Simulation summary

When a Ga dangling bond (backed by three N) with added F near the interface of SiO2 on the polar faces of Al0.25Ga0.75N (0.5 Å into the Al0.25Ga0.75N from interface 1, the metal face, (0001), of Al0.25Ga0.75N against SiO2) is calculated with r2SCAN (remark: one site in one model; the site was built around H, so may be tight; a lower structure may be missing; the passivant doesn't stay bonded at the defect; the defect moves or rebonds away from this site; not checked against measurements), the binding energy (positive if bound) relative to interstitial F 4.8 Å into the Al0.25Ga0.75N (Fermi level at the VBM of Al0.25Ga0.75N) is 3.01 eV, the binding energy (positive if bound) relative to interstitial F 4.8 Å into the Al0.25Ga0.75N (Fermi level at mid-gap of Al0.25Ga0.75N) is 4.11 eV and the binding energy (positive if bound) relative to interstitial F 4.8 Å into the Al0.25Ga0.75N (Fermi level at the CBM of Al0.25Ga0.75N) is 3.66 eV.